DFT results

At the r2SCAN level, the (100) face of VCuK2Se4 [Fddd] (5.5 Å slab) shows a magnetization M of 0.12 Bohr magnetons per atom.